| formula | space group | functional | calculated band gap E_g [eV] |
|---|---|---|---|
| Ce2UN4 | Pbam | hybrid DFT (HSE06) | 0.73 |
| Sr2Zr2Sb2OF2 | I4/mmm | hybrid DFT (HSE06) | 0.00 |
| Ca2PbSnTe4 | I4/mmm | r2SCAN+rVV10 | 0.59 |
| Na2CuFeF7 | C2/c | r2SCAN+U | 2.64 |